DFT results

Calculations on Fe$_5$ZrO$_8$ in R3m, #160 with r2SCAN yield a mass per unit volume of 5.34 g/cc, a ΔE vs. competing phases of 100 meV per atom and an atomisation energy per atom of 5.63 eV/atom.
Calculations on MgSn$_{18}$S$_{41}$ in P1, #1 with HSE06 yield a calculated energy band gap of 1.73 eV.
Calculations on a (023)-oriented BaFe$_2$S$_4$ surface in Cccm, #66 with r2SCAN (remark: may be polar) yield a specific surface energy of 0.41 J/m².
With r2SCAN, we obtain for manganese sulfide in Ibam, #72 a magnetic moment of 0.00 μ_B/atom.
With r2SCAN, we obtain for Ca$_4$TiAs$_4$ in C2/c, #15 a mass per unit volume of 4.07 g/cc and an atomisation energy per atom of 4.00 eV/atom.
Calculations on high-pressure clinoenstatite (MgSiO3) in C2/c with r2SCAN yield a mass per unit volume of 3.30 g/cc, a ΔE vs. competing phases of 9 meV per atom and an atomisation energy per atom of 6.04 eV/atom. Measurements on MgSiO3 (phase not stated) find a density of 3.28 g/cm³.
With r2SCAN, we obtain for WNi$_3$ in Cm, #8 an enthalpy of formation of -0.05 eV/atom.
Calculations on AlHf$_2$O$_3$ in P$\bar{1}$, #2 with r2SCAN yield a mass per unit volume of 9.05 g/cc, a ΔE vs. competing phases of 88 meV per atom, an atomisation energy per atom of 7.03 eV/atom and a DOS(E$_F$) of 0.12 per eV per atom.
With r2SCAN, we obtain for Al4SiC4 in Pnma a magnetic moment of 0.00 μ_B/atom.
With r2SCAN, we obtain for a (102)-oriented CaMnBeP$_2$ surface in P2$_1$/c, #14 a specific surface energy of 0.64 J/m².
Calculations on CoRh$_2$ in Pnma, #62 with r2SCAN yield a B$_0$ of 250 GPa.
Calculations on silver metasilicate in P2$_1$2$_1$2$_1$, #19 with HSE06 yield a calculated E$_g$ (direct) of 2.01 eV and a calculated SOC-corrected band gap of 2.00 eV.
With r2SCAN, we obtain for CuNi$_2$S$_4$ in Fd$\bar{3}$m, #227 an enthalpy of formation of -0.43 eV/atom.
With r2SCAN, we obtain for SrYAlTiO$_6$ in Pc, #7 an enthalpy of formation of -3.50 eV/atom.
Calculations on GeRu$_2$O$_6$ in P2/c, #13 with r2SCAN yield a largest atomic magnetic moment of 0.94 Bohr magnetons and a J$_s$ of 0.00 T.
With r2SCAN+U, we obtain for GeV$_2$O$_4$ in Fd$\bar{3}$m, #227 a calculated energy band gap of 1.23 eV.
With r2SCAN+rVV10, we obtain for CoPdSb2 in P-3m1 an enthalpy of formation of -0.23 eV/atom.
With HSE06+D3, we obtain for ZnSn$_2$Sb$_2$ in C2, #5 an enthalpy of formation of -0.03 eV/atom.
With derived from diffusion Monte Carlo on cohesion (with LDA's fixed nodes) and from the RPA on formation and cohesion (on r2SCAN's orbitals), we obtain for AlSi$_5$B$_{23}$ in P1, #1 a RPA underbinding in the cohesive energy of 0.39 eV/atom.
With r2SCAN+DMFT at 600 K with a fixed double counting, we obtain for La$_6$MnTe$_2$ in P$\bar{6}$2m, #189 (double counting: fixed, bands: r2scan, kelvin: 600) a smaller of the magnetic-ion shares of the valence and conduction band edge states in DMFT, taken as 0 when no gap exists or a wide band sets it of 0.00 %.
Calculations on Al$_2$AsSe$_5$ in P2$_1$/c, #14 (spin polarization neglected) with r2SCAN+rVV10 yield a cell volume per atom of 26.5 A^3/atom.
With r2SCAN, we obtain for ScHfCr$_3$As$_5$ in R3m, #160 a rigidity modulus of 70 GPa and a Young's modulus E of 171 GPa.
Calculations on W$_3$In in Pm$\bar{3}$n, #223 with r2SCAN yield a mass per unit volume of 16.63 g/cc, a ΔE vs. competing phases of 393 meV per atom, an atomisation energy per atom of 6.18 eV/atom and a DOS(E$_F$) of 0.40 per eV per atom.
With r2SCAN+rVV10, we obtain for Y$_2$Rh$_3$AuHg$_2$ in Pm, #6 a magnetic moment of 0.00 μ_B/atom.
Calculations on ScAgSb$_2$ in P4/nmm, #129 with r2SCAN+rVV10 yield a cell volume per atom of 22.4 A^3/atom.
Calculations on Co$_3$WN$_5$ in P3m1, #156 with r2SCAN yield a mass per unit volume of 7.72 g/cc, a ΔE vs. competing phases of 96 meV per atom, an atomisation energy per atom of 5.19 eV/atom and a DOS(E$_F$) of 0.24 per eV per atom.
With r2SCAN+rVV10, we obtain for Mg4Co6PdAs6 in Im-3m a rigidity modulus of 78 GPa and a Young's modulus E of 194 GPa.
With r2SCAN+rVV10, we obtain for HgCd3Te4 in P-43m a mass per unit volume of 6.28 g/cc, a ΔE vs. competing phases of 4 meV per atom and an atomisation energy per atom of 2.25 eV/atom.
Calculations on ZrAg$_3$Si in C2/m, #12 with r2SCAN yield an enthalpy of formation of -0.35 eV/atom.
Calculations on SrBiCdFeO6 in Pc with spin-polarised G₀W₀@r2SCAN yield a lowest empty d level relative to the conduction band minimum (G0W0 on top of r²SCAN) of 0.39 eV.
Calculations on Nb$_6$BiSb in Pm$\bar{3}$, #200 with HSE06 yield a calculated energy band gap of 0.00 eV.
With r2SCAN+rVV10, we obtain for NbNi3P3 in P63/mmc a mass per unit volume of 6.60 g/cc, a ΔE vs. competing phases of 169 meV per atom, an atomisation energy per atom of 5.13 eV/atom and a DOS(E$_F$) of 0.43 per eV per atom.